Compound  System  Theory  Remark  Result
α-cristobalite SiO2(101) with 4.9 × 10¹⁴ F atoms per cm²  ligand transfer F* + AlCl2(CH3) → Cl* + AlFCl(CH3), which hands Cl to a top Si atom (originally bonded to 3 O and 1 F), surface area of 1.63 nm² per cell  HSE06-D3(BJ)//r²SCAN+rVV10  r2SCAN+rVV10 missed its lab check on barriers; a higher saddle may lie on the way  activation barrier (from the adsorbed state) 0.89 eV; transition-state energy (relative to the separated reactants) 0.20 eV; reverse barrier (from the adsorbed products) 0.21 eV; overall barrier (largest rise from any state to a later one, desorption included) 0.94 eV
chlorine-terminated Si(001)-2×1 surface  reaction GeH4(g) + Cl* → GeH3* + HCl(g) (exchange with a surface group; the two bonds swap partners) at a surface Si atom, A = 2.36 nm² per surface cell  RPBE//r²SCAN+rVV10  not checked against measurements  activation barrier (from the adsorbed state) 2.49 eV; transition-state energy (relative to the separated reactants) 2.57 eV; reverse barrier (from the adsorbed products) 1.07 eV
Cl-passivated Si0.5Ge0.5(001)-(2×1) strained to the Si lattice constant (−2.0%)  reaction SiCl2(g) + Cl* → SiCl3* (insertion in a surface bond) at a surface Si atom, A = 2.36 nm² per surface cell  ωB97M-V//r²SCAN+rVV10  not checked against measurements; one random arrangement of the alloy  activation barrier (from the adsorbed state) 0.52 eV; transition-state energy (relative to the separated reactants) 0.19 eV; reverse barrier 1.72 eV; overall barrier (largest rise from any state to a later one) 0.52 eV